Simulation summary

Calculations on VNa₃S₃Se in R3m with r2SCAN yield an electron effective mass of 3.06 m₀.
With r²SCAN+SOC, we obtain for AlSc₂K₃Sb₃H₃ in R3 (remark: doubtful) an electron effective mass of 1.15 m₀.
Calculations on Sr₆As₃ICl₂ in C2/m with r2SCAN (remark: doubtful) yield an electron effective mass of 0.45 m₀.
Calculations on RhNaK₂H₆ in P-3m1 with PBEsol yield an electron effective mass of 0.78 m₀.
With PBEsol, we obtain for HfNa₂Cs₂Te₄ in C222 (remark: doubtful) an electron effective mass of 1.19 m₀.
Calculations on Al₂Cu₂SeSTe₂ in C2 with vdW-DF2 yield an electron effective mass of 0.11 m₀.
With HISS, we obtain for HgCd₂STe₂ in Imm2 an electron effective mass of 0.10 m₀.
With r2SCAN, we obtain for Li₂SiTeO₆ in R3 an electron effective mass of 0.67 m₀.